First-principles data

Al$_3$CuY$_3$Ge$_2$ (space group No. 157), $\mathrm{Al_{Ge}}^{0}$, 27-atom supercell by vdW-DF3-opt2 → density of states N(E) averaged over approximately E$_F$ ± 0.4 eV 0.430 states/eV per atom